Formula & Space group & Theory & Remark & Mixing enthalpy with respect to C2/m Sn$_{2}$PtS$_{6}$ and C2/m Hf$_{2}$PtS$_{6}$ [meV per atom] \\
\hline
PtSnHfS$_{6}$ & No. 8 & DFT (LDA) & doubtful: it includes the strain energy of another functional's geometry & 15.16 \\